Simulation summary

When bis(2,4-dimethylpentadienyl)ruthenium adsorbed on a full inhibitor layer of (dimethylamino)trimethylsilane (bound by SiMe3(NMe2) + H* → SiC3H9* + C2H7N; 2.8 per nm²) on amorphous SiO2 with 4.1 OH per nm² (1.45 nm² cell) is calculated with transition-state theory on ωB97M-V//r²SCAN+rVV10 (remark: not checked against measurements; one patch of a glass that a learned potential made; the slab has a lower form; with estimated vibrations), the log10 of the molecular desorption rate constant in s⁻¹ at 150 °C is 11.8.
When the model's 6 O atoms bonded to two In and two Zn in the amorphous InGaZn4O7 in a stack of amorphous Al₂O₃/amorphous InGaZn₄O₇ heterostructure is calculated with PBEsol on HSE06 geometries (remark: atoms' shifts narrowly missed their lab check; one small model of the interface), the mean initial-state O 1s binding energy shift relative to the average in the amorphous InGaZn₄O₇ interior is 0.18 eV, the min. initial-state O 1s CLS (vs. a-InGaZn₄O₇ interior average) is -0.47 eV and the highest O 1s core-level BE shift excluding final-state effects, referenced to the mean line inside the amorphous InGaZn₄O₇ is 0.59 eV.
We ran rev-vdW-DF2//r²SCAN+rVV10 on the reaction Hf(NEtMe)4 → C12H31HfN4* + H* (by C-H scission; Hf(NEtMe)4 = tetrakis(ethylmethylamido)hafnium) at a full inhibitor layer of trimethoxy(propyl)silane (bound by Si(nPr)(OMe)3 → SiC5H13O2* + CH2O* + ½ H2; 2.0 per nm²) on bare W(110) (1.48 nm² cell) (remark: not checked against measurements; a product has no bond to the surface, and might desorb; the inhibitors move aside, over an unknown barrier) and found that its energy change of reaction from isolated reactants to adsorbed products is 0.25 eV.
We ran LC-ωPBE-D3(BJ)/SMD//B3LYP-D4 with no outer waters on the aqueous conversion of [In(H3SiO4)(OH)(H2O)4]⁺ (octahedral, singlet, ligand bound by 1 O, protonated at O ×3) to [In(H3SiO4)(OH)(H2O)3]⁺ (square pyramidal, singlet, ligand bound by 1 O, protonated at O ×3) (balanced by liquid water; ligand, in any protonation state: silicate) (remark: not checked against measurements) and found that its standard Gibbs free energy change at 25 °C is 14.7 kJ mol⁻¹.
We ran CCSD(T)//PBE0-D3(BJ) on the gas-phase reaction HfCl2(OiPr)2 → HfCl2(OiPr) + OiPr (remark: not checked against measurements) and found that its bond dissociation energy at 298 K (as an enthalpy) is 528.6 kJ mol⁻¹.
We ran GGA-PBEsol on boron-doped wurtzite Al₀.₇₅Sc₀.₂₅N (8.33% of cation sites) ((0001) thin film under -1% biaxial strain, one quasirandom Al₃₂Sc₁₂B₄N₄₈ supercell) (remark: not checked against measurements) and found that its static dielectric constant perpendicular to c at fixed strain is 10.43 and its static dielectric constant along c at fixed strain is 12.51.
When heavily bismuth-doped SiGe (F-43m, 1.5×10²¹ dopant atoms/cm³ on 6.25% of the germanium sites) (long-range-ordered alloy, regularly spaced neutral dopants, constrained to the pristine r2SCAN cell) is calculated with r²SCAN (remark: the same calculation in HSE06 missed its lab check), the SOC-induced change in the optical effective mass (undoped host, rigid-band approximation, same electron concentration) is 0.0 %.
When water-induced Si–F scission in Si(OH)₂F-F under aqueous conditions (model with 3 extra explicit waters, reacting associatively in pure water) is calculated with ωB97M-V/SMD//B3LYP-D4 (remark: this method missed its lab check), the electronic energy of the exit-channel complex relative to the separated-reactant asymptote is -25.4 kJ mol⁻¹.
We ran ωB97M(2)//PBE0-D3(BJ) on the gas-phase reaction Al(CH3CH(CH2)CH3)2(iPr-amd) → AlH(CH3CH(CH2)CH3)(iPr-amd) + CH3C(CH2)CH3 (iPr-amd: N,N'-diisopropylacetamidinate) (remark: the same calculation in ωB97M-V missed its lab check on main-group barriers) and found that its ΔH‡(298 K), single step is 189.8 kJ mol⁻¹.
We ran PBEsol ΔSCF on r²SCAN+rVV10 geometries on a surface Co atom (bonded to H and 7 Si; 0.6 Å below the adsorbate-free surface's top heavy atom) beside reacted B2H6 (split into B2H5 (on Co and Si) and H (on Co)) on pristine CoSi₂(111) terminated by a complete Si–Co–Si triple layer (adsorption density 0.91 nm⁻²) (remark: its lab check passed, but had no case like this; its calibration, in a metal, may not carry over; other products may be lower) and found that its Fermi-referenced Co 2p3/2 XPS binding energy calibrated to a single measured peak is 778.55 eV.
When a Feᵢ center in 4H-carborundum (P6₃mc) (4H polytype, charge -1, spin 1/2, about C1 symmetry, nucleus: Fe with 4 C at 1.98 to 2.02 Å and 6 Si at 2.19 to 2.27 Å, part of the defect and with the most spin) is calculated with HSE (remark: transition-metal guests' couplings missed their lab check; the orbital term is left out, and may be large), the ⁵⁷Fe hyperfine coupling constant A_1 (principal values A_1, A_2, A_3 in order of increasing magnitude) is 10.2 MHz, the ⁵⁷Fe hyperfine principal value of intermediate magnitude is -24.1 MHz, the largest-magnitude principal value of the ⁵⁷Fe hyperfine tensor is -35.6 MHz and the core-electron contribution to the iron-57 contact hyperfine constant is -31.8 MHz.
When gaseous La(iPr-fmd) (name: (N,N'-diisopropylformamidinato)lanthanum) is calculated with ωB97X-D3(BJ) (remark: a ground state's spin is unsure), the center-to-ligand La-N separation is 2.420 angstrom and the θ(N–La–N) is 56 °.
We ran r²SCAN on interstitial Li in a-SiCN:H with 21 at.% H (q = 0, mean over supercells) (remark: the glass is a bond-switching model; charge or spin leaves the guest in some cells) and found that its Q_Bader(Li) at the saddle point of the migration path is 0.91 e, its total magnetisation at the diffusion saddle point is 1 μB, its NN distance of Li (migration transition state, TS) is 1.84 angstrom and its elastic strain energy of the glass network at the migration transition state is 0.69 eV.
We ran r²SCAN+rVV10 on a C atom (in C8H10O2Ru; bonded to 2 H, C and Ru; one of 2 alike) of reacted tricarbonyl(2,3-dimethylbutadiene)ruthenium (split into C8H10O2Ru (on Mo and O) and CO (on Mo)) on Mo(110)-(2×1) with 0.5 ML of O in threefold hollow sites (adsorption density 0.89 nm⁻²) (remark: other products may be lower) and found that its C–H bond length is 1.08 angstrom, its C-C bond distance is 1.39 angstrom, its C–Ru bond length is 2.39 angstrom and its vertical distance above the highest heavy atom of the adsorbate-free surface is 3.1 angstrom.
We ran HSE on a Si dangling bond (backed by three Si, a model of the Pb1 centre) with added SH near the interface of Si4O5N2 on Si(001) (1.1 Å into the Si from interface 2) (remark: one site in one model) and found that its integrated spin density in charge state +1 is 1 μB and its maximum Hirshfeld spin moment on a single atom (S), charge state +1 is 0.24 μB.
When 2H-MoS₂ (monolayer, free-standing), defect: CH₂_S is calculated with r²SCAN+rVV10, the equilibrium charge state at midgap is 0.00 e.
When a Re_Hf center in m-hafnium dioxide (total spin moment of 2 μB in the +1 charge state and 3 μB in the 0 charge state) is calculated with HSE (remark: a lower electronic state was found; the host also self-traps holes; such barriers missed their lab check, and real ones can be far lower), the Marcus activation energy for hole capture by the defect in charge state 0 is 0.32 eV.
We ran PBEsol on HSE06 geometries on N_O-N_O in α-aluminium oxide (R3̄c) (spin-1 center in the +2 charge state, symmetry close to C1) (remark: such values missed their lab check; not corrected for spin contamination; values under 150 MHz may be the supercell's) and found that its electron spin dipole-dipole part of the fine-structure parameter D is 16848 MHz and its magnitude of the transverse zero-field splitting from dipolar spin-spin coupling alone is 146 MHz.
We ran r²SCAN on Ir (fcc) sigma-3 (112)[11̄0] symmetric tilt grain boundary containing Si (solute concentration at the boundary of 1 atom/0.72 nm²) (remark: not checked against measurements) and found that its E_seg^FS (substitutional site in bulk Ir → most stable site on either fracture surface, negative = bound) is -1.82 eV.
When an ordered monolayer of the thiol C4H10S (R-SH → RS* + H*, R = butyl, H* on a surface anion) on bare m-WO₃(001) surface (3.69 molecules/nm², 2 per cell) is calculated with rev-vdW-DF2 (remark: this kind of calculation missed its lab check; such changes were mostly too negative; protons moved, so the layer isn't quite the equation's product), the work function change upon coating (vacuum level shift, no band bending) is -1.93 eV.
When the reaction Ru(MeCp)2(g) + 5 H2(g) → Ru(s) + 6 C2H4(g) is calculated with CCSD(T) with measured sublimation enthalpies, the ΔH(298 K) of reaction is 1.64 eV.
We ran ωB97X-D3(BJ) on the gas-phase insertion MoH2Cp2 + SiF2 → MoH(SiHF2)Cp2 and found that its net atomic charge of Mo in the product from Hirshfeld population analysis is 0.32 e and its net atomic charge of Si in the product from Hirshfeld population analysis is 0.27 e.
When Mo₃Al(111) surface (Pm3̄n) (outer planes as cut: Mo3/Al/Mo3/Al at depths of 0.0/0.7/1.4/2.1 Å) is calculated with r²SCAN+rVV10//rev-vdW-DF2 (remark: not checked against measurements), the E_surf (at mid-range chemical potentials) is 3.80 J/m².
We ran GGA-PBEsol on antipolar o-HfO₂ (Pbca) containing 12.5% Y and 6.25% Si on a cation basis plus compensating V_O on 3.12% of the O sublattice (stress-free, Hf₂₆Y₄Si₂O₆₂ SQS supercell, one configuration) (remark: not checked against measurements; the polar phase is strongly distorted) and found that its energy relative to the polar orthorhombic Pca2_1 phase is -3.4 meV per formula unit.